Calculated properties

* thermal (plasma-free) ALD of Pt on Pt(111), PtF<sub>6</sub> + HCHO chemistry, doses: 10 Pa for 2 s then 100 Pa for 10 s, with 5 s purges: a mean-field microkinetic model on r2SCAN+rVV10//rev-vdW-DF2 (worse than guessing on published processes) (remark: this model missed its lab check; no growth of Pt; that may be false, as this functional puts deposition too far uphill) net per-cycle Pt growth at 100 °C 0.00 atoms/nm², net per-cycle Pt growth at 300 °C 0.00 atoms/nm²